DFT results

zinc silicon nitride [R-3m] was studied in DFT (PBEsol), where its compression modulus equals 251 GPa. Cu2Ga2S3Se [Cm] was studied in rVV10, where its enthalpy of formation equals -0.45 eV/atom. Within B3LYP, gallium(III) nitride (uniaxial strain ∥ [1-100]: -1.2%) is found to have a calculated lowest direct bandgap of 3.546 eV. In the lab, unstrained GaN (2H, P63mc) shows a band gap of 3.39 eV (300 K). BiCsSeTe [R3m] was studied in DFT (PBEsol), where its electron effective mass m* equals 0.15 m0. Within hybrid DFT (HSE06), HfAu3 [I4/mmm] is found to have an enthalpy of formation of -0.43 eV/atom. K3P [P63/mmc] was studied in TPSSh, where its calculated lowest direct bandgap equals 0.805 eV. RhNi3Ta2 [R-3m] was studied in r2SCAN-L, where its volume equals 13.5 A^3/atom. Within DFT (PBEsol), Zr3GeO8 [I-42m] (shear strain of +2.25% between the [001] and [110] directions) is found to have an elastic strain energy of 0.534 meV atom⁻¹ and a shear stress of 0.709 GPa.